Calculations on Ga₂ZnAu₄ (R-3m) with r2SCAN yield an energy of formation of -0.13 eV/atom.
With r2SCAN+rVV10, we obtain for La4BiNS2 (Cmcm) a plasma frequency of 2.06 eV, a rms Fermi velocity of 3.18 ×10⁵ m/s, a resistivity times mean free path of 38.1 ×10⁻¹⁶ Ω m², a lowest plasma frequency of 1.27 eV, a highest plasma frequency of 2.43 eV and a resistivity times mean free path along best axis of 27.5 ×10⁻¹⁶ Ω m².
Calculations on TlV₂O₁₃I₃ (Ima2) with r2SCAN yield a mean electron mass of 4.70 m_e.
With r2SCAN shifted to the HSE06 gap with spin–orbit coupling, we obtain for YbRbI₃ (Pnma) a refractive index at 589 nm (along a) of 1.92, a refractive index at 589 nm (along b) of 2.01 and a refractive index at 589 nm (along c) of 1.90.
Calculations on K2Na2IrO4 (P21/c) with r2SCAN yield a cohesive energy with spin-orbit coupling of 3.84 eV/atom.
Calculations on Ca3As2P (P-62m) with r2SCAN+rVV10 yield a distance to the next valence band of 0.00 eV.
Calculations on Al₆PtLa₂Ge₄ (R-3m) with r2SCAN yield a permittivity at 633 nm (ε1) of 6.1 and a permittivity at 633 nm (ε2) of 23.
Calculations on PtLaP (P6₃/mmc) with r2SCAN yield a mean Bader basin volume (La) of 20.3 Å³, a mean Bader basin volume (Pt) of 23.3 Å³ and a mean Bader basin volume (P) of 20.0 Å³.
With r2SCAN+U, we obtain for Co₂BiBP₂O₁₀ (P2₁/m) a gap slope with pressure of -0.5 meV/GPa, a theoretical gap slope with log volume of 0.06 eV, a theoretical least direct gap slope with log volume of 0.06 eV, a log moment slope with log volume of 0.01 and a hydrostatic bulk modulus of 116 GPa.
With r2SCAN, we obtain for the 121Sb Mössbauer spectrum of Ca6Al2Sb (Immm) a mean isomer shift against InSb of 0.66 mm/s.
Calculations on Mg₂Ca₆N (Fm-3m) with r2SCAN yield a plasma frequency of 3.55 eV, a rms Fermi velocity of 4.90 ×10⁵ m/s, a resistivity times mean free path of 20.5 ×10⁻¹⁶ Ω m² and a spin polarisation of current of -25 %.
Calculations on MnZr₄P₆O₂₄ (R-3) with r2SCAN+U yield an electron density of states mass of 4.6 m_e, an effective density of conduction states at 300 K of 2.4e+20 per cm³, a distance to the next conduction band of its spin of 0.28 eV, a distance to the conduction bottom of the other spin of 0.27 eV, a hole mass of 4.8 m_e and a hole density of states mass of 7.6 m_e.
Calculations on Zn₂Sr₆Ba (C2/m) with r2SCAN yield a nearest neighbours (Sr–Zn) of 3.29 Å and a nearest neighbours (Ba–Zn) of 3.85 Å.
With r2SCAN, we obtain for Mg₅Ca (F-43m) a unscreened plasma energy of free electrons of 4.88 eV, a lowest plasmon of 10.34 eV, a plasmonic quality −ε1/ε2 at 633 nm of 2.7, a sunlight absorbed by an opaque piece of 14 %, a daylight through a 10 nm film of 33 % and a mean interband ε2 from 800 to 2500 nm of 62.
Calculations on Ru₆Sr₄O₁₈Cl (I23) with r2SCAN yield a log moment slope with log volume of 0.28 and a hydrostatic bulk modulus of 90.9 GPa.
With r2SCAN, we obtain for AgRhK₂H₆ (P-3m1) a mean Bader basin volume (K) of 22.8 Å³, a mean Bader basin volume (Rh) of 16.7 Å³, a mean Bader basin volume (Ag) of 26.1 Å³ and a mean Bader basin volume (H) of 10.3 Å³.
Calculations on La2Cu2Al (P4/mbm) with r2SCAN yield an electrons per atom (filled shells, La 5d) of 2.3, a band centre from the Fermi level (filled shells, La 5d) of -2.09 eV, an electrons per atom (filled shells, La 4f) of 0.2, a band centre from the Fermi level (filled shells, La 4f) of -1.48 eV, an electrons per atom (filled shells, Cu 3d) of 9.7 and a band centre from the Fermi level (filled shells, Cu 3d) of -3.35 eV.
With r2SCAN, we obtain for WAlB (Cmcm) an electrons per atom (filled shells, W 5d) of 5.1, a band centre from the Fermi level (filled shells, W 5d) of -3.83 eV, an electrons per atom (filled shells, Al 3p) of 2.1, a band centre from the Fermi level (filled shells, Al 3p) of -5.00 eV, an electrons per atom (filled shells, B 2p) of 2.5 and a band centre from the Fermi level (filled shells, B 2p) of -6.35 eV.
Calculations on Fe₃MnSc₂ (P6₃/mmc) with r2SCAN yield a mean Bader charge (Sc) of 1.43 e, a mean Bader charge (Mn) of -0.38 e and a mean Bader charge (Fe) of -0.83 e.
With r2SCAN, we obtain for InMn₄Ti₅ (P4/mmm) an interband ε2 (3 eV) of 23 and an interband ε2 (5 eV) of 10.
With HSE06, we obtain for Pd₃NiAs₂ (Ibam) a theoretical band gap of 0.00 eV.
Calculations on RhNi₂Hf₃ (Cmmm) with r2SCAN yield a colour CIELAB (L*) of 72, a colour CIELAB (a*) of 1, a colour CIELAB (b*) of 5 and a colour CIELAB (C*) of 5.
Calculations on InZnCuSc (F-43m) with r2SCAN yield a shear modulus of 46.1 GPa, a Young's modulus of 119 GPa, a Poisson ratio of 0.29, a density of 7.10 g/cm³, a hydrostatic bulk modulus of 96.2 GPa and a universal anisotropy index of 1.3.
With r2SCAN+rVV10, we obtain for BaAg2GeSe2S2 (C2) a gap slope with pressure of -33.3 meV/GPa, a theoretical gap slope with log volume of 1.33 eV, a theoretical least direct gap slope with log volume of 1.69 eV and a hydrostatic bulk modulus of 40.0 GPa.
Calculations on Rh₂CeO₅ (Pnma) with r2SCAN yield an electron mass (along a) of 13 m_e and an electron mass (along c) of 47 m_e.
Calculations on ZnGa2Al (P4/mmm) with r2SCAN yield a volume of 16.3 Å³/atom.
Calculations on InPdLa (Pnma) with r2SCAN yield a plasma frequency of 2.61 eV, a rms Fermi velocity of 3.53 ×10⁵ m/s, a resistivity times mean free path of 28.3 ×10⁻¹⁶ Ω m², a lowest plasma frequency of 2.34 eV, a highest plasma frequency of 2.85 eV and a resistivity times mean free path along best axis of 25.0 ×10⁻¹⁶ Ω m².
With r2SCAN+rVV10, we obtain for Cr₄GaCuTe₈ (F-43m) a magnetisation of 0.38 T and a spin polarisation at Fermi level of 32 %.
With r2SCAN+U, we obtain for Cu₃NiO₉P₂ (P2₁/c) an energy above hull of 0.0 meV/atom and a density of 4.75 g/cm³.
Calculations on Al₂Ba₃Ge₄ (C2/m) with r2SCAN yield a permittivity at 633 nm (ε1) of 9.3 and a permittivity at 633 nm (ε2) of 17.
Calculations on SnZrRa₂O₆ (Fm-3m) with r2SCAN yield an electrons per atom (filled shells, Zr 4d) of 1.9, a band centre from the valence band top (filled shells, Zr 4d) of -2.57 eV, an electrons per atom (filled shells, Sn 5s) of 0.6, a band centre from the valence band top (filled shells, Sn 5s) of -6.09 eV, an electrons per atom (filled shells, Sn 5p) of 0.9 and a band centre from the valence band top (filled shells, Sn 5p) of -3.52 eV.
Calculations on Sn₄Cu₃PdLa₂ (P-4m2) with r2SCAN yield a resistivity times mean free path along worst axis of 24.3 ×10⁻¹⁶ Ω m².